DFT results

Al₃NiCoIrZr₃ (space group P6̄) by GGA-PBEsol => ΔH_f -0.73 eV per atom
ordered BaSr₀.₅Ca₀.₅Sb (space group P4̄m2) by PET-MAD-S 1.6 (machine-learned potential) => ΔH_f -1.06 eV per atom
CdCs₂Br (space group Cmcm) by r²SCAN => ΔH_f -1.05 eV per atom
ordered Ba₀.₅Ca₀.₅AgAs (space group P3̄m1) by GGA-PBEsol => ΔH_f -0.79 eV per atom
CTi2 (space group P-3m1) by r²SCAN => ΔH_f -0.75 eV per atom
GaNiMo (space group Imma) by HSE (remark: doubtful: it includes the strain energy of another functional's geometry) => ΔH_f -0.20 eV per atom
Ga₇As₆Bi (space group I4̄m2) by PET-MAD-S 1.6+D3(BJ) (machine-learned potential) => ΔH_f -0.36 eV per atom
PtRh₂V₃ (space group P4/mmm) by r²SCAN => ΔH_f -0.47 eV per atom
ordered BaAs₀.₂₅P₂.₇₅ (space group P1) by HSE => ΔH_f -0.77 eV per atom
BiLi₂RbBrCl₅ (space group P1) by r²SCAN => ΔH_f -1.73 eV per atom
PtTi₂N (space group R3̄m) by BEEF-vdW => ΔH_f -1.22 eV per atom
NiAgC4N4 (space group Cmcm) by r²SCAN+D3(BJ) => ΔH_f 0.49 eV per atom
Ga₆PtNiCo₄ (space group I4/mmm) by SevenNet-0 (machine-learned potential) (remark: doubtful: it relaxed to a cell whose proportions differ from the given one's by over 8%) => ΔH_f -0.35 eV per atom
Si₂Se₃ (space group R3̄m) by mBEEF (remark: doubtful: it includes the strain energy of another functional's geometry) => ΔH_f -0.06 eV per atom
Zr2Pd2Ag2InAl (space group P-4m2) by r²SCAN => ΔH_f -0.50 eV per atom
Al₃Ti₃Si₂C₄ (space group P3̄m1) by HSE => ΔH_f -0.37 eV per atom
Ru₂W (space group P6₃/mmc) by HSE (remark: doubtful: it includes the strain energy of another functional's geometry) => ΔH_f 0.10 eV per atom
RhAsSe (space group P213) by PET-MAD-S 1.6 (machine-learned potential) => ΔH_f -0.66 eV per atom
Al₅N₃As₂ (space group R3m) by GGA-PBEsol => ΔH_f -0.71 eV per atom
CdAl2Te2Se2 (space group C2) by r²SCAN-L (remark: doubtful: it includes the strain energy of another functional's geometry) => ΔH_f -0.74 eV per atom
ordered Mg₀.₅Zn₀.₅S (space group R3m) by r²SCAN => ΔH_f -1.30 eV per atom
GaSb₂BP₄ (space group Pm) by PET-OMat-S (machine-learned potential) => ΔH_f -0.03 eV per atom
MoZrN (space group P31m) by vdW-DF-C09 (remark: doubtful: it includes the strain energy of another functional's geometry) => ΔH_f -1.17 eV per atom
InTl₇S₄ (space group P3m1) by SCAN+rVV10 => ΔH_f -0.40 eV per atom
Cd3ZnSe4 (space group P-4m2) by BLYP => ΔH_f -0.73 eV per atom
IrLaCa (space group I4mm) by GGA-PBEsol => ΔH_f -0.36 eV per atom
ZnIr₃ (space group Cmmm) by PET-MAD-S 1.6 (machine-learned potential) => ΔH_f -0.05 eV per atom
ordered PbS₀.₅SeTe₀.₅ (space group P3m1) by r²SCAN (remark: doubtful: it includes the strain energy of another functional's geometry) => ΔH_f -0.16 eV per atom
MnSTe (space group F4̄3m) by LAK (remark: doubtful: it includes the strain energy of another functional's geometry) => ΔH_f -0.10 eV per atom
MoTi₅CN₅ (space group P3m1) by HSE => ΔH_f -1.43 eV per atom
K2NaI3 (space group Immm) by r²SCAN => ΔH_f -1.74 eV per atom
lithium tetraselenophosphate (space group I4̄2m) by GGA-PBEsol => ΔH_f -0.73 eV per atom